formula, space group, case, functional, remark, result
the reaction CH3OH* + O* → CH3O* + OH* on Ru(0001) precovered with 9.8 O per nm², -, 1.02 nm² cell, r2SCAN+rVV10//rev-vdW-DF2, not checked against measurements, "energy change of the surface reaction, each species adsorbed on its own 0.26 eV"
the reaction Ti(CH3)2Cp2(g) + SiH3CH3(g) → TiSi(s) + 16/7 CpH(g) + H2(g) + 11/7 CH4(g), -, -, RPBE//rev-vdW-DF2, "this method missed its lab check, putting depositions too far uphill", "reaction energy (electronic) -0.28 eV; free energy change of the reaction at 200 °C, 1 bar of each gas -2.11 eV; free energy change of the reaction at 300 °C, 1 bar of each gas -2.48 eV; free energy change of the reaction at 400 °C, 1 bar of each gas -2.83 eV"
wurtzite GaN, -, "interstitial beryllium complexed with manganese replacing gallium, charge +2, spin 2, about Cs symmetry, nucleus: Ga with 4 N at 1.92 to 1.95 Å, 3.24 Å from the atom with the most spin, mean of 2 alike", r2SCAN on HSE06 geometries, the isotropic part lacks core polarization; in a test radical the isotropic part was over 25% off the all-electron value, isotropic hyperfine parameter a(⁶⁹Ga) 18.7 MHz; dipolar hyperfine coupling T(⁶⁹Ga) (A∥ = A_iso + 2T) 1.18 MHz
β-Si3N4(0001) at a coverage of 6.0 F nm⁻² plus 6.0 NH nm⁻², -, "ligand transfer F* + In(CH3)3 → CH3* + InF(CH3)2, which hands CH3 to a top Si atom (originally bonded to 3 N and 1 F), simulation cell with a 1.50 nm² cross-section parallel to the surface", HSE06-D3(BJ)//r2SCAN+rVV10, r2SCAN+rVV10 missed its lab check on barriers; a higher saddle may lie on the way, "reaction barrier with respect to the adsorbed reactant 1.87 eV; transition state energy with respect to the separated reactants 1.23 eV; reverse barrier from the adsorbed products 1.66 eV; Ea,overall (largest rise from any state to a later one, incl. desorption) 1.87 eV"
CF2C(O)CHC(CF)O* → CC(O)CHC(CF2)O* + F* on Al/Cu-terminated η2-CuAl(001) (axes b < c < a), -, -, r2SCAN+rVV10//rev-vdW-DF2, the same calculation in rev-vdW-DF2 missed its lab check, "forward barrier Ea,fwd, referenced to the adsorbed reactant 0.40 eV"
pristine GaAs(110), -, "C atom (bonded to 2 F and C, and to Ga of the surface) of intact adsorbed hexafluorobutadiene, adsorbate coverage of 0.74 per nm²", HSE06 ΔSCF on r2SCAN+rVV10 geometries, "its lab check passed, but had no case like this", "C 1s BE (vs. E_vac of the adsorbate-free surface, one-point calibration to experiment) 293.20 eV"
N-decorated Σ19 (116)/[1-10] STGB in BCC W, -, "interstitial solute, areal density 3.23 nm⁻²", PBEsol with spin–orbit coupling + Landauer transport, the same calculation in r2SCAN missed its lab check on pure metals' clean boundaries; the functionals differ widely on the added resistance; may not be converged, ΔRA relative to the clean boundary -0.19 fΩ m²; AR 1.23 fΩ m²; mean electron reflection probability 50.0 %; G/A (Landauer) 0.4058 ×10¹⁵ S/m²
anatase (TiO2), -, "copper replacing titanium, spin state with total moment 4 μB for defect charge +1 and 3 μB for defect charge 0", HSE06, the same atoms are lower as another defect; such energies were too low in their lab check, "photon energy of vertical emission on electron capture at charge +1, if radiative 1.77 eV"
CHCCCHCHCC adsorbed on Rh(100), -, -, rev-vdW-DF2, this method missed its lab check, formation energy with CH4(g) and H2(g) as reference states 6.95 eV
amorphous In-Ga-Zn-O (In:Ga:Zn = 5:1:6), -, "O atom (bonded to 1 In and 3 Zn; 2.99 Å from the defect) at an O vacancy holding one H (charge +1; as H on metal; the missing O was bonded to 3 In and 1 Zn; nearest metals Zn at 2.0 Å, In at 2.3 Å, In at 2.4 Å, In at 2.8 Å and In at 2.8 Å)", r2SCAN, such values missed their lab check; a learned potential made the glass, ¹⁷O quadrupolar coupling constant C_Q 2.12 MHz; electric-field-gradient (EFG) asymmetry η 0.45
the reaction Al(acac)* → Al* + acac* on Al/Ru-terminated RuAl(110), -, acac: acetylacetonate, harmonic transition-state theory on rev-vdW-DF2, this method missed its lab check on barriers; a much lower path may exist; DFT didn't follow the whole path, "log10(kf/s⁻¹) at 200 °C -0.6; log10(kf/s⁻¹) at 300 °C 1.4; log10(kf/s⁻¹) at 400 °C 2.9; log10 kb (s⁻¹ per site, unit coverages) at 300 °C 6.9"
amorphous Ga-Zn oxide (Ga:Zn = 1:2), -, "O atom (bonded to 2 Ga and 1 Zn; 3.40 Å from the defect) at an O vacancy (charge +2; the missing O was bonded to 1 Ga and 3 Zn; nearest metals Zn at 2.5 Å, Zn at 2.7 Å, Zn at 2.8 Å, Zn at 2.9 Å and Ga at 3.0 Å)", HSE06 on r2SCAN geometries, such values missed their lab check; a learned potential made the glass; includes a lasting rearrangement of the glass, ¹⁷O quadrupolar coupling constant C_Q 4.73 MHz
"indium gallium oxide (amorphous, 1 In per 5 Ga)", -, "O atom (bonded to 3 Ga; 3.95 Å from the defect) at interstitial H (charge -1; as a hydroxyl; nearest metals In at 2.5 Å, Ga at 2.6 Å, Ga at 2.6 Å, In at 3.0 Å and Ga at 3.2 Å)", r2SCAN, "such values missed their lab check; a learned potential made the glass; metals trap two of the electrons, and in HSE06 such forms are almost never as stable as charge +1", ¹⁷O quadrupolar coupling constant C_Q 4.91 MHz; electric-field-gradient (EFG) asymmetry η 0.38
amorphous In-Zn oxide (In:Zn = 1:3), -, "In atom (bonded to 5 O; to 6 O without the defect; 3.61 Å from the defect) at an O vacancy with one H 3.5 Å away (charge -1; as H on metal; the missing O was bonded to 1 In and 3 Zn; the metals nearest to the vacant site are Zn at 1.5 Å, Zn at 2.0 Å, Zn at 2.1 Å, In at 2.1 Å and In at 3.5 Å)", LAK on r2SCAN geometries, "such values missed their lab check, which had only other elements; a learned potential made the glass; it may ionize in a larger cell; metals trap two of the electrons, and in HSE06 such forms are almost never as stable as charge +1", ¹¹⁵In nuclear quadrupole coupling constant (C_Q) 284 MHz
4H-SiC, #186, "boron replacing carbon complexed with aluminum replacing silicon, 4H polytype, charge -1, spin 1/2, on the hexagonal site of Si and the quasi-cubic site of C, about Cs symmetry, nucleus: C with 4 Si at 1.88 to 1.90 Å, 2.99 Å from the atom with the most spin", HSE06, -, A_iso(¹³C) 14.8 MHz; axial component b of the carbon-13 hyperfine tensor (A∥ = a + 2b) 3.94 MHz; local spin population from Voronoi analysis 0.037 electrons; s-orbital spin population in the atom's PAW sphere 0.003 electrons; site-projected net spin of p character (PAW sphere) 0.021 electrons
surface-hydroxylated m-HfO2(-111) (2.3 OH_t and 2.3 OH_br per nm²), -, "C atom (bonded to 3 H and C; 1.6 Å above the adsorbate-free surface's top heavy atom) of intact adsorbed Hf(NEt2)4, adsorbate coverage of 0.57 per nm²", r2SCAN ΔSCF on r2SCAN+rVV10 geometries, "not checked against measurements; at best metastable, as a reacted form is lower", core-level C 1s binding-energy shift (relative to C bonded to 3 H and C in gaseous Hf(NEt2)4) -0.25 eV; initial-state part of the C 1s shift (relative to C bonded to 3 H and C in gaseous Hf(NEt2)4) 0.86 eV; final-state (screening) part of the C 1s shift (relative to C bonded to 3 H and C in gaseous Hf(NEt2)4) -1.11 eV
pristine MgO(100), -, "surface O atom (bonded to 4 Mg, and to Al of the adsorbate; 0.3 Å above the adsorbate-free surface's top heavy atom) beside the adsorbed product of the step AlMe3 → AlMe2* + Me*, adsorbate coverage of 0.71 per nm²", PBEsol ΔSCF on r2SCAN+rVV10 geometries, "its lab check passed, but had no case like this; the product may have lower forms", "O 1s BE (vs. E_vac of the adsorbate-free surface, one-point calibration to experiment) 534.59 eV; ΔEB(O 1s) relative to the substrate line 0.55 eV"
AlP, #216, "cleavage along the (110) plane, separated between two adjacent mixed Al–P layers, originally 1.94 Å apart", r2SCAN, -, normal traction Tn at rigid opening δ = 1.05 Å 17.3 GPa; normal traction Tn at rigid opening δ = 1.4 Å 12.6 GPa; normal traction Tn at rigid opening δ = 1.9 Å 6.60 GPa; normal traction Tn at rigid opening δ = 2.6 Å 2.28 GPa; normal traction Tn at rigid opening δ = 3.6 Å 0.51 GPa
otherwise H-terminated Ge(001)-(2×1), -, "reaction Br* + H* → HBr(g) (recombinative desorption) at the two atoms of one dimer (Ge-Br and Sn-H), cell cross-section 2.56 nm² parallel to the surface", HSE06-D3(BJ)//r2SCAN+rVV10, r2SCAN+rVV10 missed its lab check on barriers; no saddle was found, activation energy 1.94 eV
"AlN(10-10), with one NH2 on each top Al and one H on each top N", -, "reaction N-AlMeCl* + N → N-AlCl(CH2)* + NH (hydrogen abstraction by a radical; following N-H* + AlMe2Cl → N-AlMeCl* + CH4; the grafted Al is bonded to one N and one NH2 of the surface), 0.93 nm² cell", r2SCAN+rVV10, -, "E_HOMO (slab, vs. vacuum, before reaction) -5.77 eV; E_LUMO − E_vac of the slab before reaction -1.59 eV; post-reaction HOMO level of the slab relative to E_vac (any gaseous by-product removed) -5.65 eV; energy of the slab's lowest unoccupied state relative to the vacuum level after reaction and removal of any gas-phase product -2.75 eV"
OH-terminated α-cristobalite SiO2(101) bearing 4.9 single Si–OH groups per square nanometer, -, "N atom (in C6H17N3Zr; bonded to 2 C and Zr; one of 2 alike) of the adsorbed product of the step O-Zr(NMe2)3* + O → O-Zr(NMe2)2(NMeCH2)* + OH (earlier: Zr(NMe2)4 binds at O-H and loses NMe2 as HNMe2), adsorbate coverage of 0.61 per nm²", PBEsol ΔSCF on r2SCAN+rVV10 geometries, "its lab check passed, but had no case like this; the product may have lower forms", "N 1s BE (vs. E_vac of the adsorbate-free surface, one-point calibration to experiment) 402.88 eV"
beta-Ga2O3, -, "oxygen self-interstitial complexed with hafnium replacing gallium, charge 0, spin 1/2, on the Ga site with 6 O at a mean 2.00 Å, about C1 symmetry, nucleus: O with 3 Ga at 1.81 to 1.96 Å, 4.41 Å from the atom with the most spin", HSE06, this charge is never the stable one, smallest-magnitude principal value of the ¹⁷O hyperfine tensor -9.19 MHz; intermediate-magnitude principal value of the ¹⁷O hyperfine tensor -9.32 MHz; oxygen-17 hyperfine interaction tensor eigenvalue farthest from zero -22.2 MHz; core contribution to the ¹⁷O Fermi contact term 3.32 MHz
reaction SiHCl3* → SiHCl2* + Cl* on Si-terminated C54-TiSi2(111) precovered with 10.3 Cl per nm², -, 1.36 nm² of surface per periodic cell, harmonic transition-state theory on RPBE//rev-vdW-DF2, "the surface itself rearranges; the layer rearranges into a lower form than its reference; the layer has a lower arrangement that the search missed; counts from the reactant's rearranged layer; the top may be too high, as its layer is in a higher form than the reactant's; may include a further rebuilding of the surface; the reactant is unbound in this method, so this means little", log10(kf/s⁻¹) at 200 °C -23.2; log10(kf/s⁻¹) at 300 °C -17.2; log10(kf/s⁻¹) at 400 °C -12.9
initial intermediate in aqueous-phase Zr–O bond breaking by HF2⁻ in the Zr(OH)3–OZr(OH)3 cluster model of ZrO2, -, "3 further explicit waters, etchant at 1 mol/L, a path on which the metal first binds the new group; at this point: with the bond whole and a new group other than water on the metal", ωB97M-V/SMD//B3LYP-D4, -, Zr–O(leaving group) Wiberg bond index 0.46
"indium gallium oxide (amorphous, 1 In per 2 Ga)", -, "O atom (bonded to 1 In and 3 Ga; 2.69 Å from the defect) at an O vacancy holding one H (charge +1; as H on metal; the missing O was bonded to 3 Ga; nearest metals Ga at 1.9 Å, Ga at 2.3 Å, Ga at 2.7 Å, Ga at 2.9 Å and Ga at 2.9 Å)", r2SCAN, "not checked against measurements; a learned potential made the glass; without the cell's charged background, about 0.2 eV higher per unit of positive charge; with the core hole its sign may differ", "O 1s binding energy shift in the initial-state approximation, relative to the O mean in the pristine film 0.66 eV; defect-induced initial-state shift in the O 1s binding energy of the same atom -0.09 eV"
sublimation Au3(C5HF6N2)3(s) → Au3(C5HF6N2)3(g) (C5HF6N2 has SMILES FC(F)(F)c1cc(C(F)(F)F)[n-]n1), -, "molecular solid, P-1, 2 f.u. per primitive cell", PBE0-D4//rev-vdW-DF2, the same calculation in rev-vdW-DF2 missed its lab check on differences between like compounds, "static sublimation energy without vibrational contributions 154.5 kJ mol⁻¹; subl. enthalpy (298 K, ΔE_static − 2RT approximation) 149.6 kJ mol⁻¹; DFT-D4 dispersion term in the electronic sublimation energy 189.2 kJ mol⁻¹"
cubic BAs, -, "interstitial nickel (Ni_i) diffusion, path: the lowest for long-range travel, charge 0", PBEsol, not checked against measurements, isotropic part of the saddle-point elastic dipole tensor relative to the orientation-averaged ground state (positive for expansion) 0.60 eV
"cyclohexa-1,3-diene on Ir(111) bearing 2.9 preadsorbed PF3 per square nanometre", -, "1.03 nm² cell, chd: 1,3-cyclohexadiene", rev-vdW-DF2, -, "shortest interfacial C–Ir bond, adsorbate C to surface Ir 2.15 angstrom; maximum C-C bond length within the adsorbate 1.53 angstrom"
alpha-Al2O3, R-3c, "Si on Al's site next to Zn on Al's site, charge +1, spin 1/2, about C1 symmetry, nucleus: O with 3 Al at 1.87 to 1.94 Å and 1 Zn at 2.06 Å, 2.56 Å from the atom with the most spin", HSE06, -, smallest-magnitude principal value of the ¹⁷O hyperfine tensor 5.25 MHz; intermediate-magnitude principal value of the ¹⁷O hyperfine tensor 5.32 MHz; oxygen-17 hyperfine interaction tensor eigenvalue farthest from zero -97.0 MHz; core contribution to the ¹⁷O Fermi contact term 28.5 MHz
SiHI2* dissociation into SiI2* and H* on Si-terminated Mo3Si(110) with 14.8 preadsorbed F atoms per nm², -, 1.35 nm² of surface per periodic cell, rev-vdW-DF2, "not checked against measurements; the surface itself rearranges; the layer rearranges into a higher form than its reference, and a lower one may exist; the layer rearranges into a lower form than its reference; the layer has a lower arrangement that the search missed; may include a further rebuilding of the surface", "energy change of the surface reaction, each species adsorbed on its own -0.44 eV"
the aqueous oxidation of the Si-Ge bond of Si(OH)3-Ge(SiH3)3 (a cluster model of SiGe) by H2O2, -, "3 further explicit waters, etchant at 1 mol/L, multistep oxidation", B3LYP-D4/C-PCM, this method missed its lab check; ωB97M-V's barriers for Ge and SiGe are far above those from measured etch rates, increase in Gibbs energy at 25 °C across the pair of points setting the barrier in ωB97M-V 74.0 kJ mol⁻¹
Ni2Si, Pnma, "free-standing 1.05 nm thick (001) film, 18 atomic layers, both faces Ni-terminated and cut 0.64 Å above the next Si layer, 300 K, current along [010]", PBEsol on rescaled r2SCAN geometries, not checked against measurements, width-normalized ballistic conductance at ΔEF = -0.2 eV 6.34 G₀/nm; width-normalized ballistic conductance at ΔEF = -0.1 eV 7.90 G₀/nm; width-normalized ballistic conductance at ΔEF = +0.1 eV 8.25 G₀/nm; width-normalized ballistic conductance at ΔEF = +0.2 eV 9.97 G₀/nm